First-principles data

LAK on r2SCAN geometries run on low-density a-InGaZnO4 model with ρ = 5.53 g·cm⁻³, In atom (neighbours O at 2.10, 2.12, 2.18, 2.26 and 2.50 Å; nearest metal Ga at 2.99 Å; 1.72 Å from the defect) with the most spin in its sphere at an O vacancy (charge +1; the missing O was bonded to 3 In and 1 Ga; nearest metals In at 1.7 Å, Ga at 2.0 Å, In at 2.5 Å, In at 2.5 Å and Zn at 3.3 Å) (remark: a learned potential made the glass; this form is never the stable one in HSE06) finished: s contribution to the local spin moment in the PAW sphere = 0.061 electrons, l = 1 projected spin population in the atom's PAW augmentation sphere = 0.065 electrons, nd↑ − nd↓ in the atom's PAW sphere = 0.011 electrons
harmonic transition-state theory on optB88-vdW//rev-vdW-DF2 run on reaction Ti(CH3C(CH3)O)* → Ti* + CH3C(CH3)O* on Si-terminated C54-TiSi2(111) (remark: the same calculation in rev-vdW-DF2 missed its lab check on barriers; the barrier may be too low, as DFT didn't follow the whole path) finished: lg(k_fwd/s⁻¹) at 200 °C = -3.6, lg(k_fwd/s⁻¹) at 300 °C = -0.8, lg(k_fwd/s⁻¹) at 400 °C = 1.1, log10(k_rev/s⁻¹) at 300 °C, per site at unit coverages = 7.0
transition-state theory on optB88-vdW//r2SCAN+rVV10 run on amorphous HfO2 with 6.7 OH/nm², (cyclopentadienyl)tris(dimethylamido)hafnium adsorbed on a full inhibitor layer of isopropanol (bound by iPrOH + OH* → C3H7O* + H2O; 5.0 per nm²), 1.19 nm² cell (remark: not checked against measurements; one patch of a glass that a learned potential made; with estimated vibrations) finished: Arrhenius E_des for intact molecular desorption at 250 °C = 0.92 eV, log10 of the molecular desorption rate constant in s⁻¹ at 150 °C = 8.1, log10 of the molecular desorption rate constant in s⁻¹ at 250 °C = 10.2, log10 of the molecular desorption rate constant in s⁻¹ at 350 °C = 11.6
PBE0-D3(BJ)//ωB97X-D3(BJ) run on gas-phase reaction between RuOF4 and H2O yielding the addition product Ru(OH)2F4 (remark: not checked against measurements; spin-contaminated) finished: ΔrH(298 K) = 53.2 kJ mol⁻¹
scalar-relativistic ωB97M-V run on free pair of neutral antimony and tantalum atoms, lowest electronic state found, relative to the separate atoms (remark: not checked against measurements) finished: E_int at R = 0.9 Å = 449.6 eV, E_int at R = 1 Å = 286.3 eV
RPBE run on Co_4 supported on the 0.25 ML (2×2) phase of hcp-bound O on Ru(0001), lowest form found, unreacted with the surface (remark: the same calculation in r2SCAN+rVV10 missed its lab check; a larger cell may hold a lower, longer shape; rests on an intact structure that is metastable against reacting with the surface) finished: per-atom dissociation energy of the supported cluster into isolated adatoms = 0.62 eV, detachment energy of one atom to an isolated adatom = 0.74 eV, energy per metal atom referenced to the bulk phase of the metal = 0.93 eV, average energy per atom needed to remove all atoms of the cluster from the surface to vacuum as free atoms = 3.42 eV, binding energy relative to separate adsorbed clusters of 2 and 2 atoms (positive if bound) = 1.48 eV
DFT (r2SCAN) run on amorphous In-Ga-Zn oxide (In:Ga:Zn = 1:3:6), Ga atom (bonded to 4 O; 2.73 Å from the defect) (the lower in shift of 2 such) at an O vacancy holding two H (charge +2; as one H on metal and a hydroxyl; the missing O was bonded to 1 Ga and 3 Zn; nearest metals Ga at 1.7 Å, Zn at 2.0 Å, Zn at 2.1 Å, Zn at 2.4 Å and Ga at 3.3 Å) (remark: not checked against measurements; a learned potential made the glass; includes a lasting rearrangement of the glass; without the cell's charged background, about 0.2 eV higher per unit of positive charge; with the core hole its sign may differ) finished: initial-state Ga 1s core-level shift (CLS) from the mean Ga binding energy in the defect-free film = -0.02 eV, initial-state gallium 1s core-electron binding energy minus that of the same atom without the defect = 0.14 eV
r2SCAN+rVV10 run on amorphous SiO2 with 4.1 OH/nm², reaction Ru(tmm)(CO)3 → Ru(tmm)(CO)2* + CO (Ru(tmm)(CO)3 = tricarbonyl(trimethylenemethane)ruthenium) at a full inhibitor layer of (3-aminopropyl)triethoxysilane (bound by APTES + H* → SiC7H18NO2* + C2H6O; 1.4 per nm²), 1.45 nm² cell (remark: not checked against measurements; one patch of a glass that a learned potential made; other bonds change too; the slab has a lower form) finished: reaction energy from the separated reactants to the adsorbed products = 1.10 eV, reaction energy from the separated reactants to the separated products = 1.23 eV
DFT (PBEsol) run on P42/nmc-phase ZrO2 whose cation sites are 12.5% La and whose O sites are 3.12% vacant, the vacancies compensating the dopant, stress-free, one quasi-random Zr28La4O62 cell (remark: not checked against measurements) finished: minimum pseudocubic lattice parameter = 5.143 Å, bpc (apc ≤ bpc ≤ cpc) = 5.147 Å, longest edge of the pseudocubic cell = 5.192 Å
RPBE + transition-state theory with r2SCAN vibrations run on Si1 Ti1 (Pnma), silicon self-interstitial (remark: the same calculation in r2SCAN missed its lab check on diffusion in compounds) finished: base-10 logarithm of the c-axis defect diffusivity in cm²/s at 300 °C = -14.2
DFT (r2SCAN) run on symmetric Σ83(119)[1-10] tilt boundary in fcc-Au (remark: not checked against measurements; a lower structure may exist; may depend on the cell's size) finished: reversible work of separation into plain, relaxed crystal faces = 1.82 J/m^2
optB86b-vdW on r2SCAN geometries run on B2 Ti1 (P6/mmm), vacancy-mediated tungsten diffusion, on Ti's site, paired with a vacancy of Ti (remark: not checked against measurements; may not be converged with the cell's size) finished: vacancy–solute binding energy, positive for attraction = 0.55 eV